Si5C3Ge2 (space group P3m1)
functional: DFT (PBE)
formation energy: 0.1 eV per atom

RuCo3 (space group Pm-3m, cubic)
functional: r2SCAN meta-GGA
remark: doubtful: it includes the strain energy of another functional's geometry
formation energy: 0.1 eV per atom

CdI2-type vanadium ditelluride
functional: PBE+D3(BJ)
formation energy: -0.3 eV per atom

YAl2N3 (space group P-3m1, trigonal)
functional: DFT-LDA
remark: doubtful: it includes the strain energy of another functional's geometry
formation energy: -1.6 eV per atom

Cd3SnS2Se2 (space group P3m1, trigonal)
functional: SCAN
remark: doubtful: it includes the strain energy of another functional's geometry
formation energy: -0.6 eV per atom

In7As6Sb (space group R3m, rhombohedral)
functional: PET-OMAD-S (machine-learned potential)
formation energy: -0.2 eV per atom

GeSi8C (space group Imm2, orthorhombic)
functional: DFT-LDA
formation energy: 0.2 eV per atom

Ni4Zn3Si3 (space group Pm, monoclinic)
functional: SevenNet-0 (machine-learned potential)
formation energy: -0.4 eV per atom

rock-salt LaN (space group Fm-3m)
functional: r2SCAN meta-GGA
remark: doubtful: it includes the strain energy of another functional's geometry
formation energy: -1.6 eV per atom
experiment: formation enthalpy -72 kcal/mol, or -1.56 eV/atom (NaCl type)

LaPt2GeAs (space group Pmm2)
functional: PET-MAD-S 1.6 (machine-learned potential)
formation energy: -1.0 eV per atom

praseodymium cuprate (Pr2CuO4) (space group I4/mmm, tetragonal)
functional: MACE-MPA-0 (machine-learned potential)
formation energy: -2.7 eV per atom

Y11Co4Bi9 (space group Cmmm, orthorhombic)
functional: DFT (PBE)
formation energy: -0.5 eV per atom

Pb4C3Ge (space group R3m)
functional: PET-OMat-S (machine-learned potential)
remark: doubtful: it includes the strain energy of another functional's geometry
formation energy: 1.2 eV per atom

Be4ReGa (space group F-43m, cubic)
functional: DFT (PBEsol)
formation energy: 0.0 eV per atom

Ag2InSn (space group P3m1, trigonal)
functional: optB88-vdW
remark: doubtful: it includes the strain energy of another functional's geometry
formation energy: 0.1 eV per atom

Mo2Se3Te (space group P-3m1)
functional: DFT-LDA
remark: doubtful: it includes the strain energy of another functional's geometry
formation energy: -0.6 eV per atom

In4Si3O12 (space group I-43d)
functional: MACE-MPA-0 (machine-learned potential)
formation energy: -2.1 eV per atom

Hf2CSe2 (space group I4/mmm, tetragonal)
functional: PBE+D3(BJ)
formation energy: -0.8 eV per atom

EuMgGe (space group Pnma)
functional: PBE+U
formation energy: -0.6 eV per atom

ScAlSi2O7 (space group C2, monoclinic)
functional: MACE-MPA-0 (machine-learned potential)
formation energy: -3.2 eV per atom

Hf2ZrGeO8 (space group Pmm2, orthorhombic)
functional: DFT (PBE)
remark: doubtful: it includes the strain energy of another functional's geometry
formation energy: -2.9 eV per atom

Ag2FCl (space group P4/mmm, tetragonal)
functional: DFT (PBE)
remark: doubtful: it includes the strain energy of another functional's geometry
formation energy: -0.6 eV per atom

HfTi2MoN4 (space group P4/mmm, tetragonal)
functional: DFT (PBE)
remark: doubtful: it includes the strain energy of another functional's geometry
formation energy: -1.3 eV per atom

ordered SnSe0.875Te0.125 (space group C2/m, monoclinic)
functional: r2SCAN meta-GGA
formation energy: -0.4 eV per atom

WReS2Te2 (space group P-6m2, hexagonal)
functional: DFT-LDA
remark: doubtful: it includes the strain energy of another functional's geometry
formation energy: -0.2 eV per atom

Ag6GaSb (space group Pmm2)
functional: DFT (PBEsol)
formation energy: 0.0 eV per atom

germanium dioxide (GeO2) (space group C2/c, monoclinic)
functional: PW91
formation energy: -1.6 eV per atom
experiment: GeO2 (phase not stated): formation enthalpy -129.2 kcal/mol (298 K, apparently amorphous form, calorimetry)

ThIrCd (space group P-62m, hexagonal)
functional: LAK
remark: doubtful: it includes the strain energy of another functional's geometry
formation energy: -0.7 eV per atom

ordered Sc0.4Ga0.4Al0.2N (space group I-4m2, tetragonal)
functional: SevenNet-l3i5 (machine-learned potential)
formation energy: -1.1 eV per atom

NaCd4As3 (space group R-3m, rhombohedral)
functional: r2SCAN meta-GGA
formation energy: -0.3 eV per atom

MgLa2BiO6 (space group R-3, rhombohedral)
functional: DFT (PBE)
remark: doubtful: it includes the strain energy of another functional's geometry
formation energy: -2.5 eV per atom

YInN2 (space group I41/amd, tetragonal)
functional: PET-OMat-S+D3(BJ) (machine-learned potential)
formation energy: -0.9 eV per atom